Crystal  Symmetry  Case  Method  Remark  Result
In2IrO5  No. 15  -  r²SCAN  -  formation enthalpy -1.4 eV per atom
ZnScInSe4  No. 140  -  r2SCAN+rVV10  -  formation enthalpy -0.9 eV per atom
Co3Ga2Al2  R-3m  -  r²SCAN  -  cell volume per atom 13 Å3/atom
NiPd2Zn  No. 225  (301) face  r²SCAN  -  WF 4.5 eV
Ba3Bi2  No. 62  -  r2SCAN+rVV10  -  bulk modulus K 25 GPa
FePd3Si2  No. 11  double counting: fixed, bands: pbesol, kelvin: 600  PBEsol+DMFT at 600 K with a fixed double counting, paramagnetic  -  DMFT gap in the paramagnetic phase 0.0 eV; effective mass enhancement from dynamical mean-field theory 2.17; electronic specific heat coefficient γ per formula unit from dynamical mean-field theory 26.3 mJ/(mol K²); largest long-lived local moment of the paramagnet along a single axis from dynamical mean-field theory 1.10 Bohr magnetons; largest instantaneous local magnetic moment along one axis from DMFT 1.93 Bohr magnetons
Y2Zn2TaN5  No. 36  -  r²SCAN  -  formation enthalpy -1.0 eV per atom
Sb3Te7  No. 5  -  r2SCAN+rVV10  without spin-orbit coupling  computed band gap Eg 0.1 eV